Calculated properties

amorphous InGaZnO4 (cooled at 270 K/ps), Zn atom (bonded to 4 O; 3.36 Å from the defect) at an O vacancy holding one H (charge -1; as H on metal; the missing O was bonded to 2 In and 1 Ga; nearest metals Zn at 1.7 Å, In at 2.0 Å, In at 2.5 Å, Zn at 3.0 Å and Ga at 3.5 Å)
functional: LAK on r2SCAN geometries
remark: such values missed their lab check; a learned potential made the glass; it may ionize in a larger cell; metals trap two of the electrons, and in HSE06 such forms are almost never as stable as charge +1
C_Q(⁶⁷Zn): 24.8 MHz